Calculated properties

formula	case	method	remark	net per-cycle Ru growth at 100 °C [atoms/nm²]	net per-cycle Ru growth at 200 °C [atoms/nm²]	net per-cycle Ru growth at 300 °C [atoms/nm²]	net per-cycle Ru growth at 400 °C [atoms/nm²]
thermal ALD cycle Ru(dmbd)(CO)3 / purge / CH3CH(CH3)OH / purge for Ru on Ru(0001)	doses: 10 Pa for 2 s then 100 Pa for 10 s, with 5 s purges, dmbd: 2,3-dimethylbutadiene	a mean-field microkinetic model on rev-vdW-DF2 (worse than guessing on published processes)	this model missed its lab check; the model has no sink for the precursor's carbon, so any that stays limits growth; no growth of Ru, with solid C favoured; that may be false, as this functional puts deposition too far uphill	0.00	0.00	0.00	0.050